Computed values

PBEsol ΔSCF on r²SCAN geometries run on InGaZnO4 in P2/m, H-vacancy pair (H(i)–Vac(Zn)), Ga and Zn ordered in rows, charge -1, atom: O with 1 H at 0.98 Å and 3 In at 2.22 to 2.23 Å, 1.0 Å from the defect (remark: such values missed their lab check) finished: O 1s XPS chemical shift vs. the equivalent site in the defect-free crystal = 1.22 eV, O 1s core-level shift with respect to the site-averaged pristine bulk value = 0.99 eV